Within CHGNet 0.3.0+D3(BJ) (machine-learned potential), NaIn3P2Te2 [P-4m2, #115] (-2% biaxial strain in the (001) plane) is found to have a strain energy of 0.823 meV/atom and a direction-averaged in-plane stress σ_ip (positive for tension) of -0.190 GPa. sanmartinite (zinc tungstate) (-1% uniaxial strain along [010]) was studied in AM05, where its strain energy equals 0.422 meV/atom and its longitudinal stress in uniaxial tension (+) or compression (−) equals -1.263 GPa.